1. CsCeAuSe$_3$ in Cmcm: r2SCAN+rVV10 volume 29.9 Å³ per atom